According to DFT (r2SCAN), AlBaSiH in P3m1, No. 156 has a conduction-band effective mass parallel to the ab plane of 0.31 m₀ and an electron effective mass along the c axis of 1.3 m₀.
According to DFT (r2SCAN), CsLaSe2O8 in P-3, No. 147 has a conduction-band effective mass parallel to the ab plane of 0.80 m₀ and an electron effective mass along the c axis of 0.74 m₀.
According to DFT (r2SCAN), MgSbF6 in R-3, No. 148 has a conduction-band effective mass parallel to the ab plane of 2.3 m₀ and an electron effective mass along the c axis of 1.6 m₀.
At the r²SCAN+rVV10 level, SrMg2Sb2 in P-3m1 shows a conduction-band effective mass parallel to the ab plane of 0.24 m₀ and an electron effective mass along the c axis of 1.5 m₀.